{"compound": "V_As defect in the vicinity of the interface between HfO2 and the In-terminated (001) surface of InAs", "system": "1.9 Å into the InAs from interface 1, the upper cation-terminated (001) face of InAs against HfO2, site bonded to 4 In", "method": "r2SCAN", "remark": "one site in one model; one charge is only metastable; not converged with the cell's size; the same calculation in HSE06 missed its lab check", "E(+3/+1) − E_V, with E_V of InAs [eV]": -0.08, "E(+2/+1) − E_V, with E_V of InAs [eV]": -0.22, "E(+1/0) − E_V, with E_V of InAs [eV]": 0.54}